{"compound": "single indium atom adsorbed on a suspended GaS monolayer", "method": "rev-vdW-DF2", "preferred charge state when the Fermi level lies at the middle of the band gap [e]": 1}
{"compound": "W_ad on free-standing ML 2H-WSe2 at 4% tensile biaxial strain", "method": "dielectric-dependent range-separated hybrid r2SCAN", "preferred charge state when the Fermi level lies at the middle of the band gap [e]": 0.00, "highest accessible stable charge state q [e]": 1, "minimum stable defect charge q_min [e]": 0.00}
{"compound": "H atom at an interstitial site inside a suspended 1T-PtS2 monolayer", "method": "r2SCAN+rVV10", "preferred charge state when the Fermi level lies at the middle of the band gap [e]": 0.00}